Simulation summary

Within r2SCAN+rVV10, a vacuum-separated ZrO<sub>2</sub> (100) slab containing 8 cation planes and constructed from the tetragonal structure (space group P42/nmc) (uncapped and unpassivated, modeled in a 2×1 cell, hkl referred to a 3.6 × 3.6 × 5.2 Å unit cell) (remark: not checked against measurements; the film left that phase as it relaxed, and what it became depends on the search) is found to have an avg. bond length of surface O (CN = 3) of 2.15 Å and an average Bader charge of 3-fold coordinated surface O of -1.31 e.
a vacuum-separated HfO<sub>2</sub> (112) slab containing 8 cation planes and constructed from the tetragonal structure (space group P42/nmc) (top and bottom surfaces each with 1 additional O bonded as peroxide per 36 Å² in-plane cell, indices in the 3.6 × 3.6 × 5.2 Å basis) was studied in r2SCAN+rVV10 (remark: not checked against measurements), where its ⟨M–O⟩ bond length of 3-coordinated O at the higher-vacuum-level termination equals 2.10 Å, its mean Bader charge q<sub>B</sub> of oxygen with 3 cation neighbours at the face where the vacuum level is higher equals -1.30 e, its mean bond length of peroxide O bound to 1 cation (at the face with the higher vacuum level) equals 1.99 Å and its mean Bader charge of peroxide O bound to 1 cation (at the face with the higher vacuum level) equals -0.62 e.
Within r2SCAN+rVV10, an M-phase (P21/c) Hf<sub>0.5</sub>Zr<sub>0.5</sub>O<sub>2</sub> (-111) film with 5 layers of metal ions and vacuum on both sides (alternating planes of hafnium and zirconium, oxygen atoms added as peroxide, 4 on each face per 44 Å² cell) (remark: not checked against measurements) is found to have an average bond length of 3-fold coordinated O at the surface with the lower vacuum level of 2.07 Å, an average Bader charge of O bonded to 3 cations at the surface with the lower vacuum level of -1.29 e, an average bond length of 4-fold coordinated O at the surface with the lower vacuum level of 2.21 Å, an average Bader charge of O bonded to 4 cations at the surface with the lower vacuum level of -1.34 e, a mean bond length of peroxide O bound to 1 cation (at the face with the lower vacuum level) of 2.01 Å and a mean Bader charge of peroxide O bound to 1 cation (at the face with the lower vacuum level) of -0.51 e.
Within r2SCAN+rVV10, a freestanding (001) film of orthorhombic TiO<sub>2</sub> (brookite, space group Pbca) with a thickness of 6 cation layers (each surface loses 2 O per 50 Å² cell and gains 2 F per O lost, hkl referred to a 9.2 × 5.4 × 5.1 Å cell) (remark: not checked against measurements) is found to have a ⟨M–O⟩ bond length of 3-coordinated O at the higher-vacuum-level termination of 1.97 Å and a mean Bader charge q<sub>B</sub> of oxygen with 3 cation neighbours at the face where the vacuum level is higher of -1.16 e.
the 8-cation-layer α-Al<sub>2</sub>O<sub>3</sub>(01-12) slab (corundum, R-3c) in vacuum (top and bottom surfaces each with 1 additional O bonded as peroxide per 24 Å² in-plane cell, indices in the 4.8 × 4.8 × 13.0 Å basis) was studied in r2SCAN+rVV10 (remark: not checked against measurements), where its avg. bond length of surface O (CN = 3) equals 1.83 Å, its average Bader charge of 3-fold coordinated surface O equals -1.64 e, its avg. bond length of surface O (CN = 4) equals 1.92 Å, its average Bader charge of 4-fold coordinated surface O equals -1.68 e, its mean bond length of peroxide O bound to 1 cation (at the surface) equals 1.83 Å and its mean Bader charge of peroxide O bound to 1 cation (at the surface) equals -0.65 e.